When the band of the antisymmetric C-H stretch of CH3 bonded to Si (6 modes per cell) at the reacting site after the step N-H* + SiMe3(NMe2) → N-SiMe3* + HNMe2 on aminated monoclinic HfO2(001) with 3.8 bridging NH2 and 3.8 bridging OH per nm² (lateral cell size 1.1 nm²) is calculated with GGA-PBEsol (remark: the product may have lower forms), the mean length of the stretching bonds is 1.104 Å.
When the etch step (*Si)2(*SiH)Si• + IF5(g) → (*Si)2(*SiH)SiF + IF4(g) (the dangling bond taking F from IF5) on H-Si(100) surface (2×1, 1 H on each dimer atom) (periodic slab with a lateral area of 1.18 nm²) is calculated with r2SCAN+rVV10 (remark: its k-points omit Γ, so the gap may be too wide), the highest occupied level of the slab (before the step, relative to vacuum) is -5.10 eV and the lowest unoccupied level of the slab (before the step, relative to vacuum) is -3.97 eV.
When the reaction Si-H + HBr → Si-Br + H2 of one molecule with one Si-H bond in hydrogenated amorphous silicon, with 10% H (modelled as H12Si108) (at one 1.49 Å bond picked for a low transition state, with the attacked Si bonded to H at 1.49, Si at 2.32, Si at 2.32 and Si at 2.35 Å, and the leaving H to 1 Si) is calculated with r2SCAN+rVV10 (remark: not checked against measurements; a learned potential made the glass; some cells of the glass have a lower form), the energy of the molecule beside the bond before it reacts (relative to the free gas and the empty glass) is -0.11 eV.
When a C atom (bonded to 2 C and 2 Co) of intact adsorbed dicobalt hexacarbonyl tert-butylacetylene on clean Ru(0001) surface (adsorption density 0.63 nm⁻²) is calculated with r2SCAN+rVV10 (remark: partly dissociated, with a bond stretched by over 18%), the shortest bond length C-C is 1.43 Å, the longest bond length C-C is 1.54 Å, the shortest bond length C-Co is 1.99 Å, the longest bond length C-Co is 2.01 Å and the height above the adsorbate-free surface's top heavy atom is 2.8 Å.
We ran PBEsol at r2SCAN's lattice on a Mg–Si defect pair (Mg_Si–Si_C) in 4H-SiC (4H polytype, charge +4, Cs symmetry, local vibrational mode: the highest of 2 found about its light atoms, mostly of atoms other than the defect's Si, in a phonon gap) (remark: its lab check passed, but had no case like this; further local modes may be missing) and found that its harmonic wavenumber is 657 cm-1.
When a Zn atom (with a share of the trapped electrons; neighbours O at 1.93, 1.98 and 2.05 Å; nearest metal In at 2.63 Å; 2.48 Å from the defect) at interstitial H (charge -1; as a hydroxyl; nearest metals Zn at 2.5 Å, Zn at 2.5 Å, In at 2.6 Å, In at 2.9 Å and In at 3.1 Å) in amorphous In-Zn oxide (In:Zn = 1:1) is calculated with r2SCAN ΔSCF (remark: not checked against measurements; a learned potential made the glass; it may ionize in a larger cell; metals trap two of the electrons, and in HSE06 such forms are almost never as stable as charge +1; includes a lasting rearrangement of the glass; without the cell's charged background, about 0.2 eV higher per unit of positive charge), the core-level Zn 2p binding-energy shift (relative to its element's mean in the defect-free film) is -0.09 eV.
When t-phase HfO2 (P42/nmc) with 6.25% Mg (cation-site basis) and 3.12% compensating O vacancies (O-site basis) (-2% biaxial strain relative to the polar phase's (111) plane, lowest-energy orientation for this phase, one Hf30Mg2O62 SQS cell) is calculated with GGA-PBEsol (remark: not checked against measurements; the tetragonal cell is distorted, and is tetragonal only on average), the shortest edge of the pseudocubic cell is 5.069 Å, the middle edge of the pseudocubic cell is 5.084 Å and the longest edge of the pseudocubic cell is 5.231 Å.
When a regular O atom (as a self-trapping site) near the interface of amorphous Al2O3 on amorphous InGa3Zn2O8 (a-InGa3Zn2O8 side, 0.1 Å from interface 1, local coordination 1 Al + 1 Ga) is calculated with HISS (remark: one site in one model; shallow levels aren't counted), the stable charge across the gap of amorphous InGa3Zn2O8 is 0.00 e.
When one impact of a neutral 35 eV Ar atom on GaN(0001), with three Cl for every four top Ga atoms (incident along the normal, aimed at a point 0.1 Å from the middle of the widest gap between the top atoms, on a line that passes 0.89 Å from Ga 0.1 Å below the top and 0.96 Å from N 0.7 Å below the top, slab at 0 K) is calculated with PBEsol on r2SCAN geometries (remark: not checked against measurements; a longer run might end differently; one trajectory, not a mean; too near zero to tell its sign), the lasting energy change (of the relaxed slab and whatever left it, at rest, over the untouched slab and the free projectile) is 0.03 eV.
When the bond scission of adsorbed CH3Cl that gives CH3* and Cl* on rhodium (100) is calculated with rev-vdW-DF2, the C-Cl distance in the transition state (breaking bond) is 2.31 Å, the magnitude of the transition state's imaginary frequency (rigid slab) is 287 cm-1, the net Bader charge on the adsorbate in the transition state is -0.19 e and the zero-point correction to the forward barrier is -0.10 eV.
When the aqueous cleavage of the Zr-N bond of Zr(OH)3-NHZr(OH)3 (a cluster model of the oxidised surface of a nitride of Zr) by H2O2 (keeping its O-O bond) (3 further explicit waters, etchant at 1 mol/L, a path on which the metal first binds the new group) is calculated with PBE0-D3(BJ)/SMD//B3LYP-D4 (remark: this method missed its lab check; includes the metal's uptake of water; the metal may hold too few waters; forms with a further bridge, which can be much lower, were left out), the Gibbs energy of the fourth transition state relative to the separated reactants (Zr-N breaks and H transfer, 25 °C) is -91.7 kJ/mol.
When an ordered monolayer of the phosphonic acid C12H27O3P (R-PO(OH)2 → RPO3H* + H*, R = dodecyl, H* on a surface anion) on bare wurtzite ZnO(10-10) is calculated with rev-vdW-DF2 (remark: not checked against measurements; a small difference, which magnifies errors), the reaction energy per added molecule (on going from 2.39 to 2.98 per nm², negative if favourable) is -4.1 eV.
We ran HSE06 on r2SCAN geometries on an In atom (bonded to 5 O; to 6 O without the defect; 2.77 Å from the defect) at an O vacancy holding one H (charge -1; as H on metal; the missing O was bonded to 2 In and 2 Ga; nearest metals Ga at 1.6 Å, In at 2.1 Å, Ga at 2.2 Å, In at 2.8 Å and Zn at 3.4 Å) in amorphous multicomponent oxide with In, Ga and Zn cations in a mole ratio of 3:2:1 (remark: such values missed their lab check, which had only other elements; a learned potential made the glass; it may ionize in a larger cell; metals trap two of the electrons, and in HSE06 such forms are almost never as stable as charge +1) and found that its quadrupole coupling C_Q of ¹¹⁵In is 286 MHz.
When a Ga–vacancy defect pair (Ga_Al–V_N) in wurtzite AlN [P6_3mc] (spin-polarized, total moment 0 μB at charge state -1 and 1 μB at charge state -2, not the lowest-energy structure but a metastable one at charge state -1) is calculated with r²SCAN (remark: a lower electronic state was found; such values missed their lab check), the emission width at 0 K (hole capture at charge -2) is 0.46 eV.
We ran ωB97X-D3(BJ) on the product complex of the gas-phase ligand exchange Sc(N(CH3)2)3 + Si2H6 → ScH(N(CH3)2)2 + CH3N(CH3)SiH2SiH3 (S = 0) and found that its Si-N distance (bond that the reaction forms) is 1.79 Å and its Si-N Mayer bond order (bond that the reaction forms) is 0.87.
When a Ga atom (bonded to 4 O; 3.80 Å from the defect) at an O vacancy (charge +2; the missing O was bonded to 2 In and 1 Zn; nearest metals Zn at 2.4 Å, Zn at 2.6 Å, In at 2.7 Å, In at 3.0 Å and In at 3.1 Å) in amorphous In-Ga-Zn oxide (In:Ga:Zn = 2:1:3) is calculated with HSE06 on r2SCAN geometries (remark: such values missed their lab check; a learned potential made the glass), the quadrupole coupling C_Q of ⁷¹Ga is 15.9 MHz.
We ran harmonic transition-state theory on RPBE//rev-vdW-DF2 on Al(CH3)2Cl* → Al(CH3)2* + Cl* on F-precovered, Al-terminated Al3Ta(110) (15.1 F/nm²) (simulation cell of 1.4 nm² in the surface plane) (remark: the layer has a lower arrangement that the search missed; the surface itself rearranges; counts from the reactant's rearranged layer; the search may have missed a lower arrangement of the layer; may include a further rebuilding of the surface; any barrier to entering the layer is left out; may be too fast, as any rise to the separated fragments isn't counted) and found that its log10 of the reaction probability per collision from the gas (300 °C, if the layer doesn't block it) is 0.0.
We ran HSE on an interstitial Ir atom (Ir_i) in alpha-Al2O3 (charge +2, spin 1/2, about Ci symmetry, nucleus: O with 4 Al at 1.85 to 1.99 Å, 4.68 Å from the atom with the most spin, mean of 2 alike) and found that its isotropic ¹⁷O hyperfine coupling a is -5.10 MHz, its axial ¹⁷O hyperfine coupling b (A∥ = a + 2b) is -0.90 MHz, its quadrupole coupling eQVzz/h of ¹⁷O is 2.29 MHz, its field-gradient asymmetry η is 0.66, its net spin on the atom (in its Voronoi cell) is 0.005 electrons and its net s spin on the atom (in its PAW sphere) is 0.001 electrons.
When an In atom (neighbours O at 2.05, 2.07, 2.08, 2.13 and 2.24 Å; nearest metal Ga at 3.09 Å) in amorphous multicomponent oxide with In, Ga and Zn cations in a mole ratio of 3:1:1 (no defects, quench #8) is calculated with HSE06 ΔSCF on r2SCAN geometries (remark: not checked against measurements; a learned potential made the glass), the core-level In 3d binding-energy shift (relative to its element's mean in the defect-free film) is -0.05 eV.
We ran r2SCAN ΔSCF on r2SCAN+rVV10 geometries on an O atom (in C4H13N2OZr; bonded to H and Zr; accepting an H bond from O) of the adsorbed product of the step O-Zr(NMe2)3* + H2O → O-Zr(NMe2)2(OH)* + HNMe2 (earlier: Zr(NMe2)4 binds at O-H and loses NMe2 as HNMe2) on hydroxylated hexagonal La2O3(0001), with 10.0 OH per nm² (coverage 0.83 per nm²) (remark: its lab check passed, but had no case like this; one of several forms of this termination; the surface is metastable, as it has a lower form; the product may have lower forms; a little less sure, as it converged slowly) and found that its core-level O 1s binding energy (from the vacuum level of the adsorbate-free surface, calibrated to one measured line) is 534.29 eV.
We ran harmonic transition-state theory on r2SCAN+rVV10//rev-vdW-DF2 on the reaction CCCC* → 2 C2* on Sc/Si-terminated ScSi(010) (axes c < a < b) (remark: the same calculation in rev-vdW-DF2 missed its lab check on barriers) and found that its log10 of the forward rate constant in s⁻¹ (200 °C) is 5.4, its log10 of the forward rate constant in s⁻¹ (300 °C) is 6.6, its log10 of the forward rate constant in s⁻¹ (400 °C) is 7.4 and its log10 of the backward rate constant in s⁻¹ (300 °C, per site at unit coverages) is 2.1.
We ran r²SCAN on a Sn–O defect pair (Sn_In–O_i) in c-In2O3 (lowest-energy configuration for each charge state) (remark: the pair may not be bound; the supercell may bias an open shell's anisotropy; not checked against measurements) and found that its slope of the formation energy with tensile biaxial strain in the (001) plane (charge +2, Fermi level at the valence band top, minimum over orientations) is -121 meV/%, its slope of the formation energy with tensile biaxial strain in the (001) plane (charge +2, Fermi level at the valence band top, maximum over orientations) is -51 meV/%, its slope of the formation energy with tensile strain under uniaxial stress along [110] (charge +2, Fermi level at the valence band top, minimum over orientations) is -89 meV/% and its slope of the formation energy with tensile strain under uniaxial stress along [110] (charge +2, Fermi level at the valence band top, maximum over orientations) is 14 meV/%.
When a Zn atom (bonded to 4 O; 3.66 Å from the defect) at an O vacancy (charge 0; the missing O was bonded to 1 Ga and 2 Zn; nearest metals Ga at 1.5 Å, Zn at 1.5 Å, Zn at 1.9 Å, Ga at 3.0 Å and Zn at 3.3 Å) in amorphous Ga-Zn-O with Ga:Zn = 1:2 is calculated with LAK on r2SCAN geometries (remark: such values missed their lab check; a learned potential made the glass), the quadrupole coupling C_Q of ⁶⁷Zn is 22.1 MHz.
We ran r²SCAN on Cu at the Sc site of the Σ3 (112) symmetric tilt grain boundary about [1-10] in L1₂ Al3Sc (segregant areal density 0.61 nm^-2) and found that its shortest Cu-Al distance is 2.65 Å, its shortest Cu-Sc distance is 2.92 Å, its Bader charge of the Cu solute is -0.90 e and its expansion normal to the boundary, relative to the clean one is -0.01 Å.
We ran optB88-vdW//rev-vdW-DF2 on loss of CH3CH(CH2)CH3 from adsorbed Al(CH3CH(CH2)CH3)Cl, giving AlCl* + CH3CH(CH2)CH3* on Al-terminated D023-ZrAl3(110) (remark: the same calculation in rev-vdW-DF2 missed its lab check) and found that its activation barrier from the adsorbed reactant is 0.59 eV.
When Ti diffusion along the coincidence interface of Ir(111) with Si-terminated 3C-SiC(111) (near-coincidence 4:3 cell, rotated through 30°, SiC layer under 1.9% and 1.9% in-plane strain) is calculated with GGA-PBEsol (remark: the same calculation in r2SCAN missed its lab check; an idealized interface), the activation energy including any defect formation (along [-101]) is 4.36 eV, the activation energy including any defect formation (along [1-21]) is 4.36 eV, the activation energy in the easiest direction minus the bulk's is -0.44 eV and the activation energy in the easiest direction minus the bulk's, plus the segregation energy is -0.68 eV.
When an O vacancy with 2 N in place of 2 O beside it near the interface of HfO2 on Si(001) (0.3 Å into the amorphous HfO2 from interface 1, the upper (001) face of Si against HfO2) is calculated with HSE (remark: one site in one model; one charge is only metastable; the defect moves or rebonds away from this site; includes a wider rearrangement of the stack; its rebonding leaves an atom further out short of a bond; this method missed its lab check), the transition level above valence band of Si (0/-1) is 3.16 eV and the transition level above valence band of Si (0/-2) is 2.02 eV.
When the reaction In(CH3)3(g) → In(CH3)2* + CH3* (dissociative adsorption; In(CH3)2 goes to the Sb atom and CH3 to the Al atom) at two bonded surface atoms (bare Al and bare Sb) on clean AlSb (110) (1.61 nm² slab cell) is calculated with r2SCAN+rVV10 (remark: not checked against measurements), the reaction energy (from the separated reactants to the product) is -1.98 eV.
When the reaction Cu(Me-amd)* → Cu* + Me-amd* on Al-terminated θ-CuAl2(001) precovered with 6.8 CH3 per nm² (1.46 nm² cell, Me-amd: N,N'-dimethylacetamidinate) is calculated with rev-vdW-DF2 (remark: this method missed its lab check on clean surfaces' barriers; the saddle has no imaginary mode on a rigid slab; the surface itself rearranges; the layer rearranges into a higher form than its reference, and a lower one may exist), the energy of the transition state relative to the gas-phase reactant is -3.29 eV.
We ran r2SCAN+rVV10 on one HCl molecule in Si40C44H60 model of a-SiC:H at 42 at% H (at one cell's bottleneck, in a ring of 9 Si and 9 C atoms, centred 1.63 Å from the nearest atom of the undisturbed glass, closest contact H to H 1.46 Å) (remark: the glass is a bond-switching model; for the intact gas, which may also react with the glass) and found that its length of the hop over the barrier is 6.4 Å, its largest net move of an atom of the glass in the hop over the barrier is 1.1 Å, its barrier of that single hop from its shallower side (at coarser settings) is 1.46 eV and its barrier of that single hop from its deeper side (at coarser settings) is 2.69 eV.
We ran GGA-PBEsol on the nonpolar orthorhombic Pbcn polymorph of HfO2 at cation fractions of 3.12% Sc and 3.12% V (fully relaxed, single Hf30ScVO64 SQS) (remark: not checked against measurements) and found that its energy relative to the polar Pca21 phase is 45.9 meV per formula unit.
When a Ni atom occupying an Al lattice site (Ni_Al) in cubic ordered AlSb0.125As0.875 [F-43m] (site 16e of an ordered alloy, neighbours 3×As and 1×Sb, ⟨d⟩ = 2.49 Å) is calculated with G0W0@r2SCAN + r2SCAN relaxation energies (remark: less sure for a partly filled d or f shell; not converged with the cell's size; not checked against measurements), the transition level above valence band (+1/0) is 0.34 eV.